First-principles data

the reaction RhO(hfac)* → Rh(hfac)* + O* on Rh(111), hfac: hexafluoroacetylacetonate by harmonic transition-state theory on rev-vdW-DF2 (remark: this method missed its lab check on barriers) => log10 of the forward rate constant in s⁻¹ (200 °C) 7.7, log10 of the forward rate constant in s⁻¹ (300 °C) 8.7, log10 of the forward rate constant in s⁻¹ (400 °C) 9.3, log10 of the backward rate constant in s⁻¹ (300 °C, per site at unit coverages) 9.7
SiCl3F* → SiCl2F* + Cl* on the Si-terminated Mo3Si(110) surface by harmonic transition-state theory on RPBE//rev-vdW-DF2 (remark: DFT didn't follow the whole path; the reactant is unbound in this method, so this means little) => log10 of the forward rate constant in s⁻¹ (200 °C) 6.0, log10 of the forward rate constant in s⁻¹ (300 °C) 7.0, log10 of the forward rate constant in s⁻¹ (400 °C) 7.8
decomposition of chemisorbed or physisorbed CH3NHCCH2 to surface-bound CH2CNHCH2 and H on Co/Si-terminated CoSi(100) by harmonic transition-state theory on r2SCAN+rVV10//rev-vdW-DF2 (remark: the same calculation in rev-vdW-DF2 missed its lab check on barriers; the slab's lower magnetic state isn't used) => log10 of the forward rate constant in s⁻¹ (200 °C) 4.1, log10 of the forward rate constant in s⁻¹ (300 °C) 5.5, log10 of the forward rate constant in s⁻¹ (400 °C) 6.6, log10 of the backward rate constant in s⁻¹ (300 °C, per site at unit coverages) 8.0
decomposition of chemisorbed or physisorbed TiHF to surface-bound TiF and H on N/Ti-terminated TiN(100) by harmonic transition-state theory on optB88-vdW//rev-vdW-DF2 (remark: the same calculation in rev-vdW-DF2 missed its lab check on barriers) => log10 of the forward rate constant in s⁻¹ (200 °C) -4.7, log10 of the forward rate constant in s⁻¹ (300 °C) -1.6, log10 of the forward rate constant in s⁻¹ (400 °C) 0.6, log10 of the backward rate constant in s⁻¹ (300 °C, per site at unit coverages) 8.9
surface reaction CH2OH_ads → CH2_ads + OH_ads over Mo(111) by harmonic transition-state theory on RPBE//rev-vdW-DF2 => log10 of the forward rate constant in s⁻¹ (200 °C) 10.2, log10 of the forward rate constant in s⁻¹ (300 °C) 10.8, log10 of the forward rate constant in s⁻¹ (400 °C) 11.2, log10 of the backward rate constant in s⁻¹ (300 °C, per site at unit coverages) -1.7
reaction of Si3H8* with Cl* to form SiH3SiH2SiH2* and HCl* on Si-terminated C49-TiSi2(021) (cell with a < c < b) by harmonic transition-state theory on rev-vdW-DF2 (remark: this method missed its lab check on barriers; an adsorbate has partly split) => log10 of the forward rate constant in s⁻¹ (200 °C, per site at unit coverages) -8.0, log10 of the forward rate constant in s⁻¹ (300 °C, per site at unit coverages) -4.1, log10 of the forward rate constant in s⁻¹ (400 °C, per site at unit coverages) -1.3
the reaction MoF6* + H* → MoF5* + HF* on Si-terminated hexagonal MoSi2(10-11) by harmonic transition-state theory on rev-vdW-DF2 (remark: this method missed its lab check on barriers; the surface itself rearranges; only an estimate, as no saddle converged) => log10 of the forward rate constant in s⁻¹ (200 °C, per site at unit coverages) -1.5, log10 of the forward rate constant in s⁻¹ (300 °C, per site at unit coverages) 1.1, log10 of the forward rate constant in s⁻¹ (400 °C, per site at unit coverages) 3.0, log10 of the backward rate constant in s⁻¹ (300 °C, per site at unit coverages) 5.9
conversion of SiH2N(C(CH3)(NCH(CH3)2))(CH(CH3)2) adsorbed on Cu(111) into surface-bound SiHN(C(CH3)(NCH(CH3)2))(CH(CH3)2) and one hydrogen adatom by harmonic transition-state theory on r2SCAN+rVV10//rev-vdW-DF2 (remark: the same calculation in rev-vdW-DF2 missed its lab check on barriers) => log10 of the forward rate constant in s⁻¹ (200 °C) 9.6, log10 of the forward rate constant in s⁻¹ (300 °C) 10.2, log10 of the forward rate constant in s⁻¹ (400 °C) 10.7, log10 of the backward rate constant in s⁻¹ (300 °C, per site at unit coverages) 10.8
surface reaction CH2NH_ads → CH2_ads + NH_ads over Ru(10-15) by harmonic transition-state theory on RPBE//rev-vdW-DF2 => log10 of the forward rate constant in s⁻¹ (200 °C) -1.2, log10 of the forward rate constant in s⁻¹ (300 °C) 1.3, log10 of the forward rate constant in s⁻¹ (400 °C) 3.1, log10 of the backward rate constant in s⁻¹ (300 °C, per site at unit coverages) -1.5, log10 of the reaction probability per collision from the gas (300 °C) -2.3
*N(CH3)2 + *O → *CH3NCH2 + *OH on W(110) by harmonic transition-state theory on rev-vdW-DF2 (remark: this method missed its lab check on barriers) => log10 of the forward rate constant in s⁻¹ (200 °C, per site at unit coverages) -0.4, log10 of the forward rate constant in s⁻¹ (300 °C, per site at unit coverages) 1.8, log10 of the forward rate constant in s⁻¹ (400 °C, per site at unit coverages) 3.4, log10 of the backward rate constant in s⁻¹ (300 °C, per site at unit coverages) 4.8
elementary step IrCl* → Ir* + Cl* on Ir(111) in the presence of 9.7 preadsorbed O* per nm², surface cell area 1.03 nm² by harmonic transition-state theory on r2SCAN+rVV10//rev-vdW-DF2 (remark: the same calculation in rev-vdW-DF2 missed its lab check on clean surfaces' barriers; the layer rearranges into a higher form than its reference, and a lower one may exist; the barrier may be too high, as the path starts above the reactants' lowest state; the saddle has no imaginary mode on a rigid slab; the search may have missed a lower arrangement of the layer) => log10 of the forward rate constant in s⁻¹ (200 °C) -9.8, log10 of the forward rate constant in s⁻¹ (300 °C) -6.0, log10 of the forward rate constant in s⁻¹ (400 °C) -3.2, log10 of the backward rate constant in s⁻¹ (300 °C, per site at unit coverages) -0.2
NH3(a) + Cl(a) → NH2(a) + HCl(a) on Al3Ti(110) (Al-terminated) by harmonic transition-state theory on optB88-vdW//rev-vdW-DF2 (remark: the same calculation in rev-vdW-DF2 missed its lab check on barriers; a lower minimum lies just before the saddle) => log10 of the forward rate constant in s⁻¹ (200 °C, per site at unit coverages) -1.3, log10 of the forward rate constant in s⁻¹ (300 °C, per site at unit coverages) 1.0, log10 of the forward rate constant in s⁻¹ (400 °C, per site at unit coverages) 2.6
decomposition of chemisorbed or physisorbed CH3CHO to surface-bound CH3CO and H on Ni/Si-terminated NiSi(111) by harmonic transition-state theory on optB88-vdW//rev-vdW-DF2 (remark: the same calculation in rev-vdW-DF2 missed its lab check on barriers) => log10 of the forward rate constant in s⁻¹ (200 °C) 6.0, log10 of the forward rate constant in s⁻¹ (300 °C) 7.2, log10 of the forward rate constant in s⁻¹ (400 °C) 8.1, log10 of the backward rate constant in s⁻¹ (300 °C, per site at unit coverages) 5.5, log10 of the reaction probability per collision from the gas (300 °C) 0.0
reaction AlCpI2* → AlCpI* + I* on Al/Co-terminated CoAl(110) by harmonic transition-state theory on RPBE//rev-vdW-DF2 (remark: a bond is so stretched that an adsorbate may be little more than its pieces; close to its periodic image, so may depend on the cell's size; the barrier may be far too high, as the path may not begin at the reactant's lowest pose; no saddle was found on the path) => log10 of the forward rate constant in s⁻¹ (200 °C) 4.9, log10 of the forward rate constant in s⁻¹ (300 °C) 6.4, log10 of the forward rate constant in s⁻¹ (400 °C) 7.5
Ni(CH2CHCH2)2* → Ni(CH2CHCH2)(CH2CHCH)* + H* on the Si-terminated NiSi2(111) surface by harmonic transition-state theory on r2SCAN+rVV10//rev-vdW-DF2 (remark: the same calculation in rev-vdW-DF2 missed its lab check on barriers) => log10 of the forward rate constant in s⁻¹ (200 °C) 0.0, log10 of the forward rate constant in s⁻¹ (300 °C) 2.3, log10 of the forward rate constant in s⁻¹ (400 °C) 3.9, log10 of the backward rate constant in s⁻¹ (300 °C, per site at unit coverages) 1.6, log10 of the reaction probability per collision from the gas (300 °C) 0.0
decomposition of surface-bound CH3C(CH)NCCH3 to surface-bound CH3C(CH)N and CH3C on silicon-terminated CoSi2(111) by harmonic transition-state theory on r2SCAN+rVV10//rev-vdW-DF2 (remark: the same calculation in rev-vdW-DF2 missed its lab check on barriers) => log10 of the forward rate constant in s⁻¹ (200 °C) 3.8, log10 of the forward rate constant in s⁻¹ (300 °C) 5.5, log10 of the forward rate constant in s⁻¹ (400 °C) 6.7, log10 of the backward rate constant in s⁻¹ (300 °C, per site at unit coverages) 5.2
Al(N(CH3)2)2* + RhCl(PF3)2* → Al(N(CH3)2)2Cl* + Rh(PF3)2* on the Al/Rh-terminated RhAl(110) surface by harmonic transition-state theory on optB88-vdW//rev-vdW-DF2 (remark: the same calculation in rev-vdW-DF2 missed its lab check on barriers; only an estimate, as no saddle converged; further bonds break past the saddle) => log10 of the forward rate constant in s⁻¹ (200 °C, per site at unit coverages) 0.5, log10 of the forward rate constant in s⁻¹ (300 °C, per site at unit coverages) 2.7, log10 of the forward rate constant in s⁻¹ (400 °C, per site at unit coverages) 4.3, log10 of the backward rate constant in s⁻¹ (300 °C, per site at unit coverages) -6.7
surface reaction N(CH3)2(a) → CH3NCH2(a) + H(a) on the Si termination of TiSi(210) (unit cell axes b < c < a) by harmonic transition-state theory on RPBE//rev-vdW-DF2 => log10 of the forward rate constant in s⁻¹ (200 °C) 2.7, log10 of the forward rate constant in s⁻¹ (300 °C) 4.5, log10 of the forward rate constant in s⁻¹ (400 °C) 5.8, log10 of the backward rate constant in s⁻¹ (300 °C, per site at unit coverages) 7.2
the reaction Ni(tmeda)(C2H5)Cl* + H* → Ni(tmeda)Cl* + C2H6* on Al/Ni-terminated NiAl(110), tmeda: tetramethylethylenediamine by harmonic transition-state theory on RPBE//rev-vdW-DF2 (remark: further bonds break past the saddle) => log10 of the forward rate constant in s⁻¹ (200 °C, per site at unit coverages) 4.5, log10 of the forward rate constant in s⁻¹ (300 °C, per site at unit coverages) 6.1, log10 of the forward rate constant in s⁻¹ (400 °C, per site at unit coverages) 7.2, log10 of the backward rate constant in s⁻¹ (300 °C, per site at unit coverages) -7.7
elementary step WBr5* + SiH3* → WBr4* + SiH3Br* on Si-terminated tetragonal WSi2(112) by harmonic transition-state theory on rev-vdW-DF2 (remark: this method missed its lab check on barriers; further bonds break past the saddle) => log10 of the forward rate constant in s⁻¹ (200 °C, per site at unit coverages) 6.7, log10 of the forward rate constant in s⁻¹ (300 °C, per site at unit coverages) 8.0, log10 of the forward rate constant in s⁻¹ (400 °C, per site at unit coverages) 9.0
CHCHCHCHCHCH2CHC* → CHCHCHCHCHCHCHC* + H* on the Al-terminated θ-CuAl2(001) surface by harmonic transition-state theory on r2SCAN+rVV10//rev-vdW-DF2 (remark: the same calculation in rev-vdW-DF2 missed its lab check on barriers) => log10 of the forward rate constant in s⁻¹ (200 °C) 3.5, log10 of the forward rate constant in s⁻¹ (300 °C) 5.3, log10 of the forward rate constant in s⁻¹ (400 °C) 6.6, log10 of the backward rate constant in s⁻¹ (300 °C, per site at unit coverages) 7.1
reaction Ir(C2H5)F5* + H* → IrF5* + C2H6* on the Al/Ir-terminated IrAl(110) surface by harmonic transition-state theory on r2SCAN+rVV10//rev-vdW-DF2 (remark: the same calculation in rev-vdW-DF2 missed its lab check on barriers; only an estimate, as no saddle converged) => log10 of the forward rate constant in s⁻¹ (200 °C, per site at unit coverages) -2.3, log10 of the forward rate constant in s⁻¹ (300 °C, per site at unit coverages) 0.3, log10 of the forward rate constant in s⁻¹ (400 °C, per site at unit coverages) 2.1, log10 of the backward rate constant in s⁻¹ (300 °C, per site at unit coverages) -6.9
reaction Si(CH3)(N(C(CH3)(NCH(CH3)2))(CH(CH3)2))* → iPr-amd* + SiCH3* on Co(0001), iPr-amd: N,N'-diisopropylacetamidinate by harmonic transition-state theory on rev-vdW-DF2 (remark: this method missed its lab check on barriers) => log10 of the forward rate constant in s⁻¹ (200 °C) 9.6, log10 of the forward rate constant in s⁻¹ (300 °C) 10.1, log10 of the forward rate constant in s⁻¹ (400 °C) 10.5, log10 of the backward rate constant in s⁻¹ (300 °C, per site at unit coverages) 7.2
elementary step CNH* → CN* + H* on the Ru/Si-terminated (110) surface of RuSi in the CsCl structure type by harmonic transition-state theory on RPBE//rev-vdW-DF2 => log10 of the forward rate constant in s⁻¹ (200 °C) -0.9, log10 of the forward rate constant in s⁻¹ (300 °C) 1.4, log10 of the forward rate constant in s⁻¹ (400 °C) 3.0, log10 of the backward rate constant in s⁻¹ (300 °C, per site at unit coverages) 6.3